{"compound": "Cu6TaVTe8", "space_group": "P-4m2", "method": "sX-LDA", "computed band gap [eV]": 1.24}
{"compound": "Be2Hg3SSe4", "space_group": "I-4m2, No. 119", "method": "r²SCAN", "remark": "doubtful: the gap is so narrow that the bands may be crossed or inverted", "computed band gap [eV]": 0.12}
{"compound": "L11 AgSbTe2", "lab value": "AgSbTe2 (rocksalt, Fm-3m): band gap 0.01 eV", "method": "WC", "computed band gap [eV]": 0.00}
{"compound": "ordered Mg1.5Zn0.5VO4", "space_group": "R-3m, No. 166", "system": "+2.4% [0001] uniaxial strain, lateral dimensions fixed", "method": "HSE", "computed band gap [eV]": 0.00}
{"compound": "SnPbSi6C4Ge4", "space_group": "Amm2, No. 38", "method": "GFN1-xTB (tight binding)", "computed band gap [eV]": 0.00}
{"compound": "Ge7Si", "space_group": "P-4m2", "system": "-2.4% biaxial strain in the (001) plane, other dimensions held", "method": "LDA", "computed band gap [eV]": 0.23}
{"compound": "Y2Pt3Pd3", "space_group": "Pmmm", "method": "HSE", "computed band gap [eV]": 0.00}
{"compound": "ZrS2", "space_group": "P63mc, No. 186", "system": "-0.5% isotropic strain within the (0001) plane", "lab value": "unstrained ZrS2 (P-3m1): band gap 1.82 eV", "method": "HSE06+D3", "computed band gap [eV]": 1.89}
{"compound": "C18H4I4N4S4", "space_group": "P-1", "system": "at 2 GPa", "method": "rev-vdW-DF2", "computed band gap [eV]": 1.35}
{"compound": "ordered SnS0.25Se1.5Te0.25", "space_group": "P3m1, No. 156", "system": "uniaxially strained by +3% along [11-20]", "method": "HISS", "computed band gap [eV]": 0.00}
{"compound": "YTaO4", "space_group": "P-4m2, No. 115", "system": "at 7.5 gigapascals", "lab value": "YTaO4 (phase not stated): optical gap 5.1 eV (undoped, absorption and luminescence spectra)", "method": "GW (G₀W₀@LDA)", "computed band gap [eV]": 3.91}
{"compound": "AsO2", "space_group": "Pmna, No. 53", "system": "at 4.5 gigapascals", "method": "vdW-DF-C09", "computed band gap [eV]": 0.00}